DFT results

Q: What does r2SCAN+rVV10 shifted to the HSE06 gap give for C7H5FN2S [P21/c]?
A: The lowest photon energy with direct absorption coefficient α_dir ≥ 1 μm⁻¹ is 4.28 eV, the calculated absorption onset relative to the band gap is 0.03 eV, the lowest photon energy with direct absorption coefficient α_dir ≥ 10 μm⁻¹ is 4.28 eV, the absorption coefficient at 589 nm from direct transitions is 0.00 per μm and the ideal solar conversion efficiency of a 0.5 micron thick PV cell without phonon-assisted absorption is 0.0 %.

Q: What does DFT (r2SCAN) give for In3IrY3Ge2 [P-62m]?
A: The 400–700 nm absorption cross section per volume of a sphere in water in the small-particle limit is 9.7 μm²/μm³ and the 700–1350 nm absorption cross section per volume of a sphere in water in the small-particle limit is 2.5 μm²/μm³.

Task: estimate the DFT (r2SCAN) result for Hf2BaLiF11 [I4/m].
Answer: m*_DOS (electrons) 6.2 m0, effective density of states for electrons at T = 300 K 3.9e+20 cm⁻³, energy difference between the first and second conduction bands 0.01 eV, hole effective mass 9.4 m0, density-of-states mass md* for holes 11 m0 and VB effective density of states at 300 K 9.2e+20 cm⁻³

Q: What does DFT (r2SCAN) give for alpha-ThSi2-type lanthanum disilicide?
A: The B0 is 82 GPa.

Task: estimate the r2SCAN + SOC result for Ag2Rb2GeSe4 [Fddd].
Answer: Eg (r2SCAN+SOC) 1.63 eV
In experiments on Ag2Rb2GeSe4 (orthorhombic), the band gap is 1.83 eV.

Q: What does r2SCAN+rVV10 give for AgAt [F-43m]?
A: The calculated minimum direct band gap is 0.82 eV, the calculated band gap with SOC is 0.11 eV and the calculated direct band gap with SOC is 0.11 eV.

Task: estimate the DFT (r2SCAN) result for Pd4Au3In [I4/mmm].
Answer: bare conduction-electron plasma energy Ep 4.51 eV, minimum unscreened ħω_p over polarizations 4.39 eV, negative of the ratio of the real to the imaginary part of the permittivity at 633 nm 0.47, fraction of incident sunlight absorbed by an opaque specimen 34 %, luminous transmittance T_lum for a 10 nm thin film 28 % and spectral width of the indefinite-permittivity range 0.00 eV

Task: estimate the DFT (r2SCAN) result for AlHfFe2 [P4/mmm].
Answer: shortest Fe–Al bond length 2.65 Å and shortest Fe–Hf bond length 2.65 Å

Q: What does r2SCAN+U give for NiSr2O4 [Fd-3m]?
A: The volume dependence of the magnetic moment, ∂ln m/∂ln V is 0.05 and the bulk modulus B is 103 GPa.

Q: What does DFT (r2SCAN) give for Sr2Na4SiP4 [Cc]?
A: The splitting of the top two valence bands is 0.00 eV.

Q: What does DFT (r2SCAN) give for Fe2RhPd5 [Pbam]?
A: The ωp is 5.13 eV, the RMS Fermi velocity is 5.15 ×10⁵ m/s, the electrical resistivity times electron MFP is 12.2 ×10⁻¹⁶ Ω m², the minimum plasma energy ħω_p is 5.07 eV, the maximum plasma energy ħω_p is 5.23 eV and the resistivity–mean free path product along the best axis is 11.6 ×10⁻¹⁶ Ω m².

Task: estimate the r2SCAN+rVV10 result for MgRb2Se2 [Ibam].
Answer: formation energy per atom -1.46 eV/atom

Task: estimate the DFT (r2SCAN) result for OsU3Cs2O12 [R-3m].
Answer: net magnetic moment μ 0.00 Bohr magnetons per atom

Q: What does DFT (r2SCAN) give for NiSc2Se [Cmcm]?
A: The Im ε_inter at ħω = 3 eV is 9.4 and the Im ε_inter at ħω = 5 eV is 7.1.

Task: estimate the r2SCAN+U result for V5La4Si4O22 [P-1].
Answer: hole effective mass at 9° from the b axis 1.0 m0 and effective hole mass along a direction tilted 10° from the normal to the b–c plane 3.7 m0

Task: estimate the DFT (r2SCAN) result for Fe2PrGe2 [I4/mmm].
Answer: Curie temperature (Tc) without the contribution of 4f moments 839 K, magnetic ordering temperature in the mean-field approximation with 4f moments omitted 1350 K, Weiss constant θ without 4f-electron moments 1350 K and magnon bandwidth 569 meV